Computed values

1. monoclinic HfO2, Te incorporated on the O sublattice, charge -1, spin 1/2, on the O site with 3 Hf at a mean 2.08 Å, about C1 symmetry, nucleus: Te with 4 Hf at 2.58 to 2.91 Å and 4 O at 2.68 to 2.95 Å, part of the defect, 2.58 Å from the atom with the most spin: DD-PBE0 on HSE06 geometries (remark: the isotropic part lacks core polarization) isotropic ¹²⁵Te hyperfine coupling a 82.3 MHz, anisotropic ¹²⁵Te hyperfine constant b (A∥ = a + 2b) 4.73 MHz
2. Si, B-Te pair (B_Si–Te_Si), charge 0, spin 1/2, about Cs symmetry, nucleus: Te with 1 B at 2.40 Å and 3 Si at 2.64 to 2.66 Å, part of the defect, 2.66 Å from the atom with the most spin: PBEsol on HSE06 geometries (remark: the cell is far too small for this state; sensitive to the k-mesh; the isotropic part lacks core polarization; in a test radical the isotropic part was over 25% off the all-electron value) isotropic ¹²⁵Te hyperfine coupling a -2422 MHz, anisotropic ¹²⁵Te hyperfine constant b (A∥ = a + 2b) -5.23 MHz